| Formula | System | Functional | Remark | Energy of the transition state relative to the neutral dangling bond alone, H2 in the gas and a hole at the valence edge of Al0.25Ga0.75N [eV] |
|---|---|---|---|---|
| an N dangling bond (backed by two Ga and one Al) near the interface of Si3N4 on the polar faces of Al0.25Ga0.75N | 1.0 Å into the Al0.25Ga0.75N from interface 2, the N face, (000-1), of Al0.25Ga0.75N against Si3N4, total charge +1, reaction: N-H + H on an anion → bare N + H2 | HISS | one path at one site in one model; the bonds that change differ from those named; the H2 is bound to the site; a doubtful saddle; no saddle lies above both ends; more than one step, with one saddle converged; a lower spin state wasn't relaxed; not checked against measurements | -0.92 |